CCSD(T)//ωB97X-D3(BJ) gives the gas-phase dissociative electron attachment e⁻ + Co(acac) → Co + acac⁻ (acac: acetylacetonato) (remark: not checked against measurements) a thermochemical threshold at 0 K of 1.34 eV. B2GP-PLYP-D3(BJ)//ωB97X-D3(BJ) gives the gas-phase dissociative ionization e⁻ + GaMePh → GaMe + Ph⁺ + 2 e⁻ (remark: not checked against measurements) a thermochemical threshold at 0 K of 10.13 eV. B2GP-PLYP-D3(BJ)//ωB97X-D3(BJ) predicts that the gas-phase dissociative electron attachment e⁻ + SnH2(PMe3) → SnH2⁻ + PMe3 (remark: not checked against measurements) has a thermochemical threshold at 0 K of 0.16 eV. B2GP-PLYP-D3(BJ)//ωB97X-D3(BJ) predicts that the gas-phase dissociative electron attachment e⁻ + BBr3(thf) → BBr2(thf) + Br⁻ (thf: tetrahydrofuran) (remark: not checked against measurements) has a thermochemical threshold at 0 K of 0.89 eV. B2GP-PLYP-D3(BJ)//ωB97X-D3(BJ) gives the gas-phase ion-pair formation e⁻ + GeMe3(OSiH3) → GeMe3⁺ + SiH3O⁻ + e⁻ (remark: not checked against measurements) a thermochemical threshold at 0 K of 7.96 eV. PBE0-D3(BJ)//ωB97X-D3(BJ) gives the gas-phase dissociative ionization e⁻ + Co(CO)2(NO)(PH3) → Co(CO)(NO)(PH3)⁺ + CO + 2 e⁻ (remark: not checked against measurements) a thermochemical threshold at 0 K of 8.38 eV. ωB97M-V//ωB97X-D3(BJ) gives the gas-phase dissociative ionization e⁻ + AsH2(NEt2) → AsH(NEt2) + H⁺ + 2 e⁻ (remark: not checked against measurements) a thermochemical threshold at 0 K of 16.25 eV. PBE0-D3(BJ)//ωB97X-D3(BJ) predicts that the reaction NiCl2(C2H4)(g) + e⁻ → NiCl(C2H4)⁻(g) + Cl(g) (remark: not checked against measurements; the double hybrid and the other functionals disagree) has a thermochemical threshold at 0 K of 1.35 eV. r2SCAN-D4//ωB97X-D3(BJ) predicts that the reaction W(PF3)3(g) + e⁻ → W(PF3)2⁺(g) + PF3⁻(g) + e⁻ (remark: not checked against measurements; a ground state's spin is unsure) has a thermochemical threshold at 0 K of 10.31 eV. B2GP-PLYP-D3(BJ)//ωB97X-D3(BJ) predicts that the gas-phase ion-pair formation e⁻ + SeMeCl → SeCl⁻ + CH3⁺ + e⁻ (remark: not checked against measurements) has a thermochemical threshold at 0 K of 9.93 eV. B2GP-PLYP-D3(BJ)//ωB97X-D3(BJ) predicts that the gas-phase dissociative ionization e⁻ + Se(NMe2)2 → Se(NMe2)⁺ + NMe2 + 2 e⁻ (remark: not checked against measurements) has a thermochemical threshold at 0 K of 9.42 eV. r2SCAN-D4//ωB97X-D3(BJ) gives the gas-phase electron-impact dissociative ionization SiH2FBr + e⁻ → F⁺ + SiH2Br + 2e⁻ (remark: not checked against measurements) a thermochemical threshold at 0 K of 23.87 eV. r2SCAN-D4//ωB97X-D3(BJ) predicts that the gas-phase DI channel e⁻ + TiH2Cl2 → 2e⁻ + TiHCl2⁺ + H (remark: not checked against measurements; a ground state's spin is unsure) has a thermochemical threshold at 0 K of 10.78 eV. B2GP-PLYP-D3(BJ)//ωB97X-D3(BJ) predicts that the reaction ZrF(NH2)(g) + e⁻ → ZrF⁺(g) + NH2(g) + 2e⁻ (remark: not checked against measurements; a ground state's spin is unsure) has a thermochemical threshold at 0 K of 11.00 eV. PBE0-D3(BJ)//ωB97X-D3(BJ) gives the gas-phase dissociative electron attachment e⁻ + Zr(NH2)3(NMe2) → Zr(NH2)3 + NMe2⁻ (remark: not checked against measurements) a thermochemical threshold at 0 K of 3.18 eV. CCSD(T)//ωB97X-D3(BJ) gives the gas-phase ion-pair formation e⁻ + ZrF2Cl2 → ZrF2Cl⁺ + Cl⁻ + e⁻ (remark: not checked against measurements) a thermochemical threshold at 0 K of 9.43 eV.